CoMn2O6Os [P21/c, monoclinic] was studied in r2SCAN+U, where its magnetic moment equals 1.1 μ_B/atom. BeNNa [P63/mmc, hexagonal] was studied in DFT (r2SCAN), where its average volume per atom equals 10 A^3/atom. Within DFT (r2SCAN), Pd4Y5 [Cmcm, orthorhombic] is found to have an average volume per atom of 24 A^3/atom. Within DFT (r2SCAN), Co3S4 [Fd-3m, cubic] is found to have a theoretical density of 4.81 g cm⁻³, an energy above the convex hull of competing phases of -62 meV per atom and an E_coh per atom of 4.25 eV per atom. When it is measured, the density is 4.86 g/cm³ (linneite, cubic).